KB$_2$SbO$_6$ [R-3, No. 148], O$_{i}^{0}$ defect, 40-atom supercell, referenced to the pure elements by DFT-PBEsol => defect formation energy 1.63 eV
La3AuAl3Si2 [P31m], neutral Al vacancy, 27-atom cell, from the pure elements by DFT (r2SCAN) => defect formation energy 0.58 eV
CsHSe [R3m, No. 160], V$_{Se}^{0}$ defect, 36-atom supercell, referenced to the pure elements by r2SCAN+D3(BJ) (remark: doubtful: it includes the strain energy of another functional's geometry) => defect formation energy 2.39 eV
BaCa$_2$Au$_2$ [Cmc2$_1$, No. 36], V$_{Ca}^{0}$ defect (4-fold site), 30-atom supercell, referenced to the pure elements by DFT-PBEsol => defect formation energy 1.26 eV
Ti$_4$Ir$_3$ [P-1, No. 2], V$_{Ti}^{0}$ defect (site 5 of 5), 28-atom simulation cell, Ti-rich chemical potentials by PET-OMat-S (machine-learned potential) => defect formation energy 2.40 eV
Zr$_3$SSe$_5$ [P3m1, No. 156], V$_{S}^{0}$ defect, 36-atom supercell, referenced to the pure elements by N12 (remark: doubtful: it includes the strain energy of another functional's geometry) => defect formation energy 3.60 eV
NbPd$_{14}$Au [P4/mmm, No. 123], V$_{Pd}^{0}$ defect (site 2 of 5), 32-atom supercell, referenced to the pure elements by DFT (r2SCAN) => defect formation energy 1.19 eV
In2Ga3BAs6 [Pmm2], neutral In vacancy (site 1 of 2), 24-atom cell, from the pure elements by DFT (r2SCAN) => defect formation energy 2.80 eV
VB$_2$F$_8$ [C2/m, No. 12], v$_{B}^{0}$ defect, 33-atom supercell, referenced to the pure elements by r2SCAN+rVV10 (remark: doubtful: it includes the strain energy of another functional's geometry) => defect formation energy 3.15 eV
Hf4CuZn [P4/mcc], neutral Cu vacancy, 24-atom cell, from the pure elements by DFT-PBEsol => defect formation energy 1.45 eV
CaY2Cu6 [P6/mmm], neutral Cu vacancy, 27-atom cell, from the pure elements by hybrid DFT (HSE06) (remark: doubtful: it includes the strain energy of another functional's geometry) => defect formation energy 0.61 eV
CaPd$_2$GeSi [P4/nmm, No. 129], V$_{Si}^{0}$ defect, 40-atom supercell, referenced to the pure elements by optB88-vdW (remark: doubtful: it includes the strain energy of another functional's geometry) => defect formation energy 1.71 eV